DFT results

At the PBEsol level, triclinic Cu2Ga4S6IBr (space group P1, #1) (under 6 GPa pressure) (remark: doubtful) shows a harmonic average of the effective mass of holes over crystal directions of 0.500 m_0.